Calculated properties

With r2SCAN meta-GGA, we obtain for Sr3GaGe3 [C2/m] a shear modulus μ of 28 GPa and a Young's modulus (Y) of 69 GPa.